Compound	Space group	Theory	Remark	Result
Hf3SSe5	P3m1	r2SCAN+rVV10	-	C13 8.54 GPa; C33 36.74 GPa; C44 10.93 GPa; Poisson's ratio (Hill) 0.214
ordered Zn0.2Cd0.8S0.8Te0.2	I-4	DFT (PBEsol)	-	C13 51.35 GPa; C33 73.91 GPa; C44 27.00 GPa; Poisson's ratio (Hill) 0.354; v_L (polycrystal) 4.057 km s⁻¹; speed of sound (shear waves, polycrystal) 1.926 km s⁻¹
Co2RuV	P4/mmm	DFT (PBEsol)	-	C13 212.9 GPa; C33 430.8 GPa; C44 212.9 GPa; Poisson's ratio (Hill) 0.273; v_L (polycrystal) 7.060 km s⁻¹; speed of sound (shear waves, polycrystal) 3.943 km s⁻¹
ordered Rb0.5Na0.5Br	R-3m	DFT (PBEsol)	-	C13 13.28 GPa; C33 28.15 GPa; C44 12.70 GPa; Poisson's ratio (Hill) 0.286; v_L (polycrystal) 2.882 km s⁻¹; speed of sound (shear waves, polycrystal) 1.578 km s⁻¹
Ca3Na3AsSb2	P-62m	rVV10	-	C13 18.09 GPa; C33 74.05 GPa; C44 24.98 GPa; Poisson's ratio (Hill) 0.214; v_L (polycrystal) 4.464 km s⁻¹; speed of sound (shear waves, polycrystal) 2.693 km s⁻¹
Au2ReTi3	P4/mmm	DFT (PBEsol)	-	C13 144.3 GPa; C33 219.5 GPa; C44 79.08 GPa; max. atomic spin moment m_s 0.661 μ_B; Poisson's ratio (Hill) 0.337; v_L (polycrystal) 4.605 km s⁻¹
ordered Cd0.2Zn0.8S0.2Se0.8	I-4m2	DFT (PBEsol)	-	C13 53.96 GPa; C33 87.73 GPa; C44 34.61 GPa; Poisson's ratio (Hill) 0.323; v_L (polycrystal) 4.333 km s⁻¹; speed of sound (shear waves, polycrystal) 2.214 km s⁻¹
Mg2SeTe	R-3m	DFT (PBEsol)	-	C13 32.60 GPa; C33 103.6 GPa; C44 38.53 GPa; Poisson's ratio (Hill) 0.229; v_L (polycrystal) 4.791 km s⁻¹; speed of sound (shear waves, polycrystal) 2.841 km s⁻¹
Al3Mn2Hf2	P6/mmm	DFT (PBEsol)	not the ground state	C13 46.97 GPa; C33 286.5 GPa; C44 76.92 GPa; highest Gamma-point phonon wavenumber of the calculated cell 561.9 1/cm; max. atomic spin moment m_s 2.421 μ_B; Poisson's ratio (Hill) 0.230
NiZnHf	I4mm	DFT (PBEsol)	-	C13 138.7 GPa; C33 175.8 GPa; C44 51.03 GPa; free-carrier plasma energy averaged over all directions 2.934 eV; unscreened plasma energy in the basal plane 3.098 eV; Drude plasma frequency for light polarized along c 2.576 eV
InSnSeS	R3m	DFT (PBEsol)	-	C13 45.21 GPa; C33 112.1 GPa; C44 11.92 GPa; Poisson's ratio (Hill) 0.400; v_L (polycrystal) 3.346 km s⁻¹; speed of sound (shear waves, polycrystal) 1.364 km s⁻¹
FeLaGe	I41md	DFT (PBEsol)	not the ground state	C13 65.11 GPa; C33 116.2 GPa; C44 28.96 GPa; max. atomic spin moment m_s 1.804 μ_B; Poisson's ratio (Hill) 0.340; v_L (polycrystal) 4.154 km s⁻¹
CuAg2PS4	I-4	DFT (PBEsol)	-	C13 65.87 GPa; C33 85.35 GPa; C44 14.37 GPa; Poisson's ratio (Hill) 0.401; v_L (polycrystal) 4.535 km s⁻¹; speed of sound (shear waves, polycrystal) 1.841 km s⁻¹
AgAl3As2Te2	P-4m2	r2SCAN meta-GGA	-	C13 46.64 GPa; C33 87.41 GPa; C44 28.25 GPa; Poisson's ratio (Hill) 0.311; v_L (polycrystal) 4.520 km s⁻¹; speed of sound (shear waves, polycrystal) 2.369 km s⁻¹
ZnSbAs	P3m1	DFT (PBEsol)	-	C13 54.48 GPa; C33 92.31 GPa; C44 46.36 GPa; Poisson's ratio (Hill) 0.293; v_L (polycrystal) 4.036 km s⁻¹; speed of sound (shear waves, polycrystal) 2.183 km s⁻¹
Cu3Zr2Si	R-3m	DFT (PBEsol)	-	C13 99.66 GPa; C33 244.4 GPa; C44 76.41 GPa; max. atomic spin moment m_s 0.492 μ_B; free-carrier plasma energy averaged over all directions 3.575 eV; unscreened plasma energy in the basal plane 3.255 eV
Sr3AsIBr2	P4/mmm	HSE06 hybrid DFT	-	C13 9.50 GPa; C33 75.43 GPa; C44 13.67 GPa; Poisson's ratio (Hill) 0.239; v_L (polycrystal) 3.676 km s⁻¹; speed of sound (shear waves, polycrystal) 2.154 km s⁻¹
ZnK2O2	I4/mmm	DFT-LDA	-	C13 36.20 GPa; C33 133.6 GPa; C44 8.32 GPa; Poisson's ratio (Hill) 0.349; v_L (polycrystal) 4.720 km s⁻¹; speed of sound (shear waves, polycrystal) 2.272 km s⁻¹
MoGe	P4/nmm	DFT (PBEsol)	-	C13 141.7 GPa; C33 296.8 GPa; C44 166.4 GPa; Poisson's ratio (Hill) 0.235; v_L (polycrystal) 6.324 km s⁻¹; speed of sound (shear waves, polycrystal) 3.724 km s⁻¹
HgInGaTe4	I-4	DFT (PBEsol)	-	C13 21.83 GPa; C33 42.31 GPa; C44 21.30 GPa; Poisson's ratio (Hill) 0.263; v_L (polycrystal) 2.809 km s⁻¹; speed of sound (shear waves, polycrystal) 1.593 km s⁻¹
Cd2BeSe3	P3m1	DFT (PBEsol)	-	C13 41.29 GPa; C33 117.0 GPa; C44 16.71 GPa; Poisson's ratio (Hill) 0.350; v_L (polycrystal) 3.876 km s⁻¹; speed of sound (shear waves, polycrystal) 1.863 km s⁻¹
ordered AgBr0.2I0.8	I4/mmm	DFT (PBEsol)	-	C13 33.87 GPa; C33 77.20 GPa; C44 9.84 GPa; Poisson's ratio (Hill) 0.371; v_L (polycrystal) 3.018 km s⁻¹; speed of sound (shear waves, polycrystal) 1.366 km s⁻¹
CsKSe	P4/nmm	DFT (PBEsol)	-	C13 12.85 GPa; C33 28.13 GPa; C44 5.97 GPa; Poisson's ratio (Hill) 0.308; v_L (polycrystal) 2.642 km s⁻¹; speed of sound (shear waves, polycrystal) 1.390 km s⁻¹
AgSrTeCl	P4/nmm	DFT (PBEsol)	-	C13 29.82 GPa; C33 49.71 GPa; C44 5.09 GPa; Poisson's ratio (Hill) 0.377; v_L (polycrystal) 3.085 km s⁻¹